Computed values

Formula & Symmetry & System & Theory & Remark & Result \\
\hline
CdAt2 & R-3m & isolated sheet, 4-layer-thick film & rVV10 & - & computed smallest direct gap 1.204 eV \\
Nb2CN & Imm2 & (100) surface, 6.0 Å film & DFT (PBEsol) & - & surface energy 3.03 J/m^2 \\
K2Li2RhO4 & C2/m & - & DFT (PBEsol) & - & bulk modulus B0 79 GPa \\
V6WGe & Pm-3 & neutral W-on-V antisite, 32-atom cell & r2SCAN+SOC & - & DOS near EF (about ±0.4 eV) 0.835 states/eV per atom \\
SrSnO3 & Imma & iridium at the tin position, 1/6 substitution & hybrid DFT (HSE06) & - & computed E_LUMO − E_HOMO 1.669 eV; net spin magnetization integrated over the cell 1 Bohr magnetons; maximum local spin moment 0.588 Bohr magnetons \\
SrLa3Zn2 & P4/mmm & magnesium at the zinc position, 1/8 substitution & BEEF-vdW & - & DOS near EF (about ±0.4 eV) 1.261 states/eV per atom \\
Hf3AlC & Cmcm & - & DFT (r2SCAN) & - & DOS near EF (about ±0.4 eV) 0.493 states/eV per atom \\
Ba3Sc2HfO9 & P-3m1 & neutral barium monovacancy (site 1 of 2), 30-atom host supercell & DFT (r2SCAN) & - & average outward movement of the atoms coordinating the defect site 0.050 Å; largest displacement magnitude among host-lattice atoms 0.118 Å \\
Ti2TaRu4Al & P4/mmm & - & DFT (PBEsol) & - & DOS near EF (about ±0.4 eV) 0.214 states/eV per atom \\
Ca4ZnSn2 & R-3m & neutral hydrogen interstitial, supercell size: 28 atoms, reference: pure elements & PET-OMAD-S (machine-learned potential) & - & E_f 0.15 eV \\
VNi2Ga(110) surface & P4/mmm & slab thickness = 7.4 Å & DFT (LDA) & doubtful: it includes the strain energy of another functional's geometry & surface energy 2.33 J/m^2 \\
Au4Ag5 & I4/mmm & - & DFT (PBEsol) & without LO-TO splitting & top zone-centre optical mode 158 cm⁻¹ \\
Pt6Zn8Al & R-3 & - & PET-OMAD-S (machine-learned potential) & - & average volume per atom 15.8 Å³ per atom \\
V5MoFe4(110) surface & P4/mmm & slab thickness = 4.1 Å & DFT (PBEsol) & - & DOS near EF (about ±0.2 eV) 1.149 states/eV per atom; DOS spin polarization near EF -3.33 %; maximum local spin moment 0.551 Bohr magnetons \\
ScIBr & P2_1/m & selenium at the bromine position, 1/8 substitution & rVV10 & - & DOS near EF (about ±0.4 eV) 0.764 states/eV per atom \\
La2InGaO6 & P21/c & - & DFT (PBEsol) & - & me* 0.51 m₀ \\
MgAg2In & Fm-3m & - & MS-B86bl & - & DOS near EF (about ±0.2 eV) 0.204 states/eV per atom; ⟨vF⟩ 14.23 10⁵ m/s \\
La3Co2Si2N3 & I4/mmm & (100) surface, 7.5 Å film & optPBE-vdW & doubtful: it includes the strain energy of another functional's geometry & surface energy 1.65 J/m^2 \\
Sc4PdNi3(10-10) surface & R-3m & slab thickness = 6.5 Å & hybrid DFT (HSE06) & - & DOS near EF (about ±0.2 eV) 0.573 states/eV per atom \\
Ti2Nb(001) surface & I4/mmm & slab thickness = 17.5 Å & DFT (r2SCAN) & - & DOS near EF (about ±0.2 eV) 1.663 states/eV per atom \\
TiIr2In(110) surface & P4/mmm & slab thickness = 10.5 Å & mBEEF & doubtful: it includes the strain energy of another functional's geometry & surface energy 1.91 J/m^2 \\
monoclinic CsSnCl3(001) surface & P2_1/c & slab thickness = 15.3 Å & DFT (LDA) & doubtful: it includes the strain energy of another functional's geometry & surface energy 0.15 J/m^2 \\
Hf6AlAs2(10-10) surface & P-62m & slab thickness = 12.5 Å & r2SCAN+SOC & - & electron work function 3.70 eV \\
Nb3Te & Pm-3n & Se substituting for Te, 1 in 8 & hybrid DFT (HSE06) & - & DOS near EF (about ±0.4 eV) 0.403 states/eV per atom \\
CoAgAl2 & I-4m2 & - & PET-OMat-S (machine-learned potential) & without LO-TO splitting & top zone-centre optical mode 335 cm⁻¹ \\
CaGa2As2 & P6_3/mmc & - & HSEsol & - & computed largest energy gap near the Fermi level 0.449 eV; computed E_LUMO − E_HOMO 0.449 eV \\
RbCaSb & - & (100) film, about 11 Å thick, with Mg for the outermost Ca & hybrid DFT (HSE06) & - & computed smallest direct gap 1.576 eV \\
Co6ZnCd2Si3 & Cmmm & - & DFT (r2SCAN) & - & average distance between Cd and its 14 nearest neighbours 2.793 Å \\
YSc2GaN4 & Pm & neutral nitrogen monovacancy (next to 1 Ga, 1 Sc and 2 Y), 32-atom host supercell & PBE0 & - & computed largest energy gap near the Fermi level 1.343 eV; computed E_LUMO − E_HOMO 1.306 eV; net spin magnetization integrated over the cell 1 Bohr magnetons; maximum local spin moment 0.070 Bohr magnetons \\
La3AuAg3 & Imm2 & (100) surface, 5.6 Å film & hybrid DFT (HSE06) & - & DOS near EF (about ±0.2 eV) 0.604 states/eV per atom \\
AuGeAs2 & I-42d & neutral germanium monovacancy, supercell size: 32 atoms, reference: pure elements & BLYP & doubtful: it includes the strain energy of another functional's geometry & E_f 0.78 eV \\
Mg2NiGa3(010) surface & Cmcm & slab thickness = 8.5 Å & vdW-DF2 & doubtful: it includes the strain energy of another functional's geometry & surface energy 0.59 J/m^2 \\